DFT results

According to r2SCAN+rVV10, the reaction PH3(g) → PH2* + H* (dissociative adsorption) at the two atoms of one dimer (bare Si and bare Si) on otherwise H-saturated Si(001)(2×1) (A = 2.36 nm² per surface cell) has a transition-state interatomic distance of the P–Si bond made in the reaction of 2.28 Å, a transition-state interatomic distance of the H–Si bond made in the reaction of 2.15 Å, a R(P-H) in the transition-state geometry, bond broken of 1.55 Å and a lower-bound estimate of the transition structure's imaginary frequency of 858 cm^-1.